Computed values

crystal; space group; system; theory; remark; result
hexagonal AlTa2C; P63/mmc; Fe diffusion via vacancies, on Al's site, paired with a vacancy of Al; r²SCAN; -; "magnetic moment of Fe (in the lowest state) 2.92 μB; relaxation volume (in the lowest state) -1.0 Å³; shortest Fe-Ta distance (in the lowest state) 2.82 Å; shortest Fe-Al distance (in the lowest state) 3.00 Å"
CHC adlayer on the Al-terminated Ni2Al3(10-11) surface; -; 1.21 nm² cell; rev-vdW-DF2; -; "work function (0.8 per nm²) 3.92 eV; mean Bader charge per adsorbate (0.8 per nm²) -2.50 e; work function (1.7 per nm²) 3.96 eV; mean Bader charge per adsorbate (1.7 per nm²) -2.46 e; work function (3.3 per nm²) 4.12 eV; mean Bader charge per adsorbate (3.3 per nm²) -2.43 e"
zircon (ZrSiO4); -; vacancy-H pair (Vac(O)–H(i)), charge 0, spin 1/2, about Cs symmetry, nucleus: Zr with 7 O at 2.09 to 2.30 Å and 1 H at 2.36 Å, 3.76 Å from the atom with the most spin; HSE; "not checked against measurements; this charge is never the stable one"; "quadrupole coupling eQVzz/h of ⁹¹Zr -43.5 MHz; field-gradient asymmetry η 0.01"
m-zirconium dioxide; -; substitutional vanadium impurity at the Zr site, charge -1, spin 1, about C1 symmetry, nucleus: V with 7 O at 2.02 to 2.33 Å, part of the defect and with the most spin; r²SCAN on HSE06 geometries; "transition-metal guests' couplings missed their lab check; the orbital term is left out, and may be large"; "isotropic ⁵¹V hyperfine coupling a -112 MHz; axial ⁵¹V hyperfine coupling b (A∥ = a + 2b) 21.1 MHz"
Si28B6P4O75 glass (a borophosphosilicate with Si, B and P in the atomic proportions 14:3:2); -; reaction P-O + HCl → P-Cl + H-O of one molecule with one P-O bond, at one 1.58 Å bond picked for a low product, with the attacked P bonded to 4 O, and the leaving O to 1 P and 1 Si at an angle of 122° to the bond; r²SCAN+rVV10; "this method missed its lab check on reaction energies; the glass is a bond-switching model; other bonds change too; the molecule splits at another bond first"; reaction energy (from the free gas and the empty glass, negative if favourable) -0.16 eV
a bilayer of GaSe-type GaInTe2 (Te-Ga-In-Te from the bottom) on GaSe-type GaInTe2 (Te-In-Ga-Te from the bottom) in AbbA CbbC stacking; -; sites lettered from the bottom, anions in capitals; LDA; not checked against measurements; "energy relative to AbbA BaaB stacking -16.52 meV per unit cell; interlayer spacing between the facing atomic planes 3.064 Å; interlayer shear mode of rigid layers 17.4 cm-1; interlayer breathing mode of rigid layers 20.8 cm-1"
MoO2Cl2 adsorbed on fluorinated wurtzite ZnO(0001), with 5.6 bridging F per nm²; -; coverage 0.92 per nm², intact; r²SCAN+rVV10; "the slab has an unscreened polarization field; a bond of the surface opens"; "deformation energy of the surface 1.38 eV; deformation energy of the adsorbate 1.33 eV; interaction energy of the deformed adsorbate and surface -4.90 eV; nonlocal dispersion term of the adsorption energy -0.47 eV; zero-point energy change on adsorption 0.03 eV; highest harmonic wavenumber of the adsorbate 1044 cm-1"
non-crystalline In–Ga–Zn oxide with [In]:[Ga]:[Zn] = 3:2:1; -; O atom (neighbours Ga at 1.84 Å (which has 4 O), Zn at 1.91 Å (4 O), Zn at 1.92 Å (5 O)), defect-free, quenched sample 4, 1 eV broadening, energy scale calibrated to ZnO's measured peak; LAK with a full core hole on r²SCAN geometries; "not checked against measurements; a learned potential made the glass"; "peak cross-section of the O K-edge absorption (1st of 3 peaks) 1.08 Mb; peak cross-section of the O K-edge absorption (2nd of 3 peaks) 0.86 Mb; peak cross-section of the O K-edge absorption (3rd of 3 peaks) 0.48 Mb"